First-principles data

With r2SCAN, we obtain for an O atom (bonded to 1 In and 2 Ga; 3.32 Å from the defect) at an O vacancy (charge 0; the missing O was bonded to 3 Ga; nearest metals Ga at 1.5 Å, Ga at 1.8 Å, Ga at 2.1 Å, Ga at 3.2 Å and Ga at 3.5 Å) in amorphous In-Ga mixed oxide with a molar In-to-Ga ratio of 1:5 (remark: such values missed their lab check; a learned potential made the glass) a ¹⁷O quadrupole coupling C_Q (eQV_zz/h) of 4.73 MHz and an electric-field-gradient (EFG) asymmetry η of 0.40.

With ωB97M-V//ωB97X-D3(BJ), we obtain for the gas-phase protolysis WOCl4 + H2O2 → WO(OOH)Cl3 + HCl (remark: this method missed its lab check on activation energies) an enthalpy of activation at 298 K (singlet pathway, from separated reactants) of 18.3 kJ mol⁻¹.